Computed values

Calculations on a free-standing (111) film of 5 cation layers cut from monoclinic (P21/c) Hf0.5Zr0.5O2 (Hf and Zr in alternate planes, with 1 × (O replaced by 2 F) on each face per 49 Å² cell) with LDA on r²SCAN+rVV10 geometries (remark: not checked against measurements) yield a specific surface energy (mean of both faces, relative to the crystal and free HF and H2O at 0 K) of 0.8 J/m^2, a formation energy relative to bulk monoclinic P21/c and gas-phase HF and H2O at 0 K of 242.1 meV per cation, a surface reaction energy for HF on the bare film, per O swapped for 2 F with H2O eliminated (negative if downhill) of -2.405 eV and a magnitude of the vacuum potential step across the slab of 0.02 eV. Calculations on wurtzite AlN with Mg on 8.33% of the cation sites and Zr on 8.33% of the cation sites ((0001) film at -3% biaxial strain, one quasi-random Al40Mg4Zr4N48 cell) with DFT-PBEsol (remark: not checked against measurements) yield a longitudinal wave velocity along the c axis at constant electric displacement of 10.18 km/s. Calculations on the gas-phase reaction Si(NEtMe)(OMe)3 → Si(OMe)3 + NEtMe with a collision-limit estimate on r²SCAN-D4//PBE0-D3(BJ) (remark: not checked against measurements) yield an upper limit of log10 k∞ (k∞ in s⁻¹) at 200 °C of -22.3, an upper limit of log10 k∞ (k∞ in s⁻¹) at 300 °C of -14.9 and an upper limit of log10 k∞ (k∞ in s⁻¹) at 400 °C of -9.6. With RPBE, we obtain for P segregated at the Σ5 (210)[001] symmetric tilt grain boundary in bcc Mo (one solute per 0.89 nm² of boundary area) (remark: only its sign in r2SCAN was checked against measurements) a solute-induced change in the work of separation per solute atom in the Rice-Wang model, lowest-energy site on either fracture surface (negative = embrittling) of -0.80 eV. Calculations on the reaction SiH3(NiPr2) → C6H16NSi* + H* (by C-H scission; SiH3(NiPr2) = (diisopropylamino)silane) at a full inhibitor layer of butanethiol (bound by BuSH → C4H9S* + ½ H2; 6.1 per nm²), less one molecule per cell, on clean Cu(111) (1.48 nm² periodic slab model) with optB88-vdW//r²SCAN+rVV10 (remark: not checked against measurements; other bonds change too) yield a reaction energy with the products still adsorbed, referenced to the separated reactants of 1.17 eV. Calculations on interstitial Ti in monoclinic HfO2 (P21/c) (net spin 1 μB at charge +1 and 0 μB at charge 0) with HISS + one-dimensional multiphonon theory with HSE06 coupling (remark: the spin is unsure; near or past the s-wave limit, so it only shows fast capture; such values missed their lab check badly, and real capture can be far faster) yield an electron capture cross section by direct multiphonon emission at 300 K for the defect in charge state +1 of 7.9e-13 cm². With HSE06 on r²SCAN geometries, we obtain for a Zn atom (bonded to 4 O; 2.41 Å from the defect) at interstitial H (charge +1; as a hydroxyl; nearest metals Zn at 2.1 Å, Zn at 2.4 Å, In at 2.6 Å, In at 2.7 Å and Zn at 2.7 Å) in a-InZnO (In:Zn = 1:3) (remark: such values missed their lab check; a learned potential made the glass; includes a lasting rearrangement of the glass) a zinc-67 quadrupolar coupling C_Q of 14.5 MHz. With r²SCAN on HSE06 geometries, we obtain for the F_i-Al_Ga associate in IGZO (P2/m) (Ga and Zn ordered in rows, charge +2, spin 3/2, about C1 symmetry, nucleus: F with 1 Al at 1.84 Å and 2 Zn at 2.01 to 2.03 Å, part of the defect, 2.28 Å from the atom with the most spin) a N↑ − N↓ in the atom's Voronoi cell of 0.028 electrons. With DFT-PBEsol, we obtain for a (001) superlattice of perovskite SrTiO3 and BaZrO3 (3 and 1 cation planes in turn, stress-free, space group Pc, pseudocubic axes a ≤ b) (remark: not checked against measurements) a unit-cell dimension a of 3.982 angstrom, a b-axis length of 3.982 angstrom, a unit cell parameter c of 3.957 angstrom, a V/Z of 62.74 Å³, an average M–X–M angle between connected octahedra of 167.6 deg and a greatest deviation of any interaxial angle from 90° of 0.2 deg. Calculations on Ce-doped polar orthorhombic Hf0.5Zr0.5O2 (Pca2₁) with Ce on 6.25% of cation sites ((111) film, in-plane biaxial strain +1%, a single quasi-random Hf15Zr15Ce2O64 configuration, best (lowest) unconstrained path found for reversing P in 32 f.u.) with r²SCAN+rVV10 (remark: not checked against measurements; its saddle is one of uniform reversal) yield an energy barrier for polarization reversal of 44.7 meV per formula unit. With scalar-relativistic r²SCAN, we obtain for a two-atom system of uncharged O and Rb in free space (pair potential normalized to the Coulomb repulsion of the bare nuclei, lowest electronic state obtained) (remark: not checked against measurements) a screening function at r = 1.6 Å of 0.000121, a screening function at r = 1.8 Å of -0.000766 and a screening function at r = 2 Å of -0.00130. Calculations on a two-atom system of uncharged Ni and Ga in free space (lowest state found, head-on (180° c.m. scattering), c.m. energies) with scalar-relativistic LDA (remark: not checked against measurements) yield a closest-approach distance at 1 eV of 1.593 angstrom, a closest-approach distance at 3 eV of 1.528 angstrom, a closest-approach distance at 10 eV of 1.389 angstrom, a closest-approach distance at 30 eV of 1.208 angstrom, a closest-approach distance at 100 eV of 0.983 angstrom and a closest-approach distance at 300 eV of 0.769 angstrom. With hybrid DFT (HSE06), we obtain for an Ir_i center in wurtzite gallium(III) nitride (P63mc) (μ_tot(q = +2) = 1 μB, μ_tot(q = +1) = 0 μB) (remark: one charge is never the lowest (negative U); such barriers missed their lab check, and real ones can be far lower) a classical electron-capture energy barrier from the crossing of the configuration-coordinate curves, initial charge +2 of 0.99 eV, a ΔEb for e⁻ capture (Marcus), initial charge state +2 of 1.16 eV, a classical barrier to hole trapping by the defect in charge state +1, from configuration-coordinate curves of 0.08 eV and a Marcus activation energy for hole capture by the defect in charge state +1 of 0.05 eV. Calculations on a V_Zr center in monoclinic zirconium dioxide (P21/c) (μ_tot(q = 0) = 0 μB, μ_tot(q = -1) = 1 μB) with hybrid DFT (HSE06) (remark: a lower electronic state was found; one vibration describes it poorly; the host also self-traps holes; from an extrapolated curve; such barriers missed their lab check, and real ones can be far lower) yield a Marcus activation energy for hole capture by the defect in charge state -1 of 0.12 eV. With B3LYP-D4/C-PCM, we obtain for the cleavage of the Si–N bond by HF in water for the Si(NH2)3-N(CH3)SiH3 cluster model of SiCN (3 additional explicit water molecules, 1 M etchant, associative mechanism) (remark: this method missed its lab check; probably overstates the barrier, as another protonated group would leave first; ωB97M-V's Si-N barriers are far below those from measured etch rates) a free energy difference at 25 °C between the two points that fix the ωB97M-V barrier (upper minus lower) of 44.0 kJ mol⁻¹. Calculations on the gas-phase reaction ZnMe(NHiPr) → ZnMe(NH2) + propene with transition-state theory on r²SCAN-D4//PBE0-D3(BJ) (remark: not checked against measurements) yield a log10 of the HPL rate constant k∞ in s⁻¹ at 200 °C of -15.2, a log10 of the HPL rate constant k∞ in s⁻¹ at 300 °C of -10.3 and a log10 of the HPL rate constant k∞ in s⁻¹ at 400 °C of -6.9.